{"compound": "BaCuScTe₃", "space_group": "Cmcm", "system": "Na_Ba center, site fraction 1/6", "method": "r2SCAN", "substitution energy [eV]": 2.48}
{"compound": "Ca₂Cu₃Ga₄Zn", "space_group": "P4̄m2", "system": "Ge_Ga center (site 3 of 3), site fraction 1/16", "method": "r2SCAN", "remark": "doubtful: the cells may differ in a second way, such as a distortion that only some of them made, so their differences needn't come from the stated change", "substitution energy [eV]": -0.32}
{"compound": "Rb3KAg2Sb2", "space_group": "Pm", "system": "Ge substituting for Sb (site 2 of 2), 1 in 8", "method": "PBEsol", "substitution energy [eV]": 1.68}
{"compound": "Cu₃Sr₅", "space_group": "Fmmm", "system": "Mn_Cu center (8-fold site), site fraction 1/12", "method": "WC", "remark": "doubtful: it includes the strain energy of another functional's geometry", "substitution energy [eV]": 1.40}
{"compound": "kesterite-type Cu₂GeTe₄Zn", "system": "Sc_Cu center (site 2 of 2), site fraction 1/8", "method": "MACE-MPA-0 (machine-learned potential)", "substitution energy [eV]": -1.34}
{"compound": "GaIn₅S₂Se₄", "space_group": "P3m1", "system": "Cl_S center (site 2 of 2), site fraction 1/6", "method": "r2SCAN+D4", "substitution energy [eV]": 0.92}
{"compound": "Al₈YZr₃", "space_group": "P3m1", "system": "vanadium on the zirconium site (next to 12 Al, 3 Y and 1 Zr), site fraction 1/9", "method": "PBEsol", "substitution energy [eV]": 1.73}
{"compound": "r-boron nitride", "space_group": "R3m", "system": "Si_N center, site fraction 1/32", "method": "rVV10", "substitution energy [eV]": 8.55}
{"compound": "AlGa₅InSb₇", "space_group": "Cm", "system": "Se_Sb center (site 4 of 7), site fraction 1/21", "method": "HSE06", "remark": "doubtful: it includes the strain energy of another functional's geometry", "substitution energy [eV]": 0.34}
{"compound": "Ta2O5", "space_group": "Cmmm", "system": "Na substituting for Ta, 1 in 8", "method": "SCAN+rVV10", "remark": "doubtful: it includes the strain energy of another functional's geometry", "substitution energy [eV]": 12.01}
{"compound": "Cu₄InPd", "space_group": "F4̄3m", "system": "Fe_Cu center, site fraction 1/16", "method": "PBEsol", "substitution energy [eV]": 0.88}
{"compound": "SrTa3O6", "space_group": "R3m", "system": "K substituting for Sr, 1 in 5", "method": "r2SCAN", "substitution energy [eV]": 0.15}